Computed values

DFT-PBE run on In2GaAlO4 in P-6m2 finished: density = 6.394 g/cm3, nearest-neighbor distance averaged over all atoms = 2.065 Å, cell parameter a = 2.984 Å, unit cell dimension c = 26.29 Å, average distance from the In site to its 2 nearest neighbors = 2.289 Å
DFT-PBEsol run on Al1 Mn3 in I4/mmm, #139 finished: density = 6.645 g/cm3, nearest-neighbor distance averaged over all atoms = 2.531 Å, cell parameter a = 3.761 Å, unit cell dimension c = 6.778 Å, average distance from the Al site to its 12 nearest neighbors = 2.574 Å
DFT-PBEsol run on N8 Nb7 Ti1 in P2/m, #10 finished: density = 8.123 g/cm3, nearest-neighbor distance averaged over all atoms = 2.147 Å, cell parameter a = 5.336 Å, unit-cell parameter b = 3.072 Å, unit cell dimension c = 10.25 Å, lattice angle β of the conventional cell = 99.81 °
DFT-PBEsol run on Cs2 I6 Sn1 Zn1 in P4/m, #83 finished: density = 4.939 g/cm3, nearest-neighbor distance averaged over all atoms = 3.080 Å, cell parameter a = 8.120 Å, unit cell dimension c = 6.176 Å, average distance from the Zn site to its 6 nearest neighbors = 2.874 Å
DFT-PBEsol run on Mo2 Ni1 in P-3m1, #164 finished: density = 9.975 g/cm3, nearest-neighbor distance averaged over all atoms = 2.632 Å, cell parameter a = 2.674 Å, unit cell dimension c = 6.737 Å, average distance from the Mo site to its 12 nearest neighbors = 2.724 Å
DFT-PBEsol run on cadmoselite (CdSe) finished: density = 5.624 g/cm3, nearest-neighbor distance averaged over all atoms = 2.636 Å, cell parameter a = 4.308 Å, unit cell dimension c = 7.031 Å, average distance from the Se site to its 4 nearest neighbors = 2.638 Å; vs expt.: density = 5.66 g/cm³, a = 6.05 Å
DFT-PBEsol run on AgZn5AlSn in R3m finished: density = 6.976 g/cm3, nearest-neighbor distance averaged over all atoms = 2.598 Å, cell parameter a = 4.222 Å, unit cell dimension c = 26.85 Å, average Zn-site bond length (first coordination sphere) = 2.961 Å
PBE+D3(BJ) run on Au1 Bi1 Se2 in P3m1, #156 finished: density = 8.140 g/cm3, nearest-neighbor distance averaged over all atoms = 2.714 Å, unit cell dimension c = 7.077 Å, average Se-site bond length (first coordination sphere) = 2.739 Å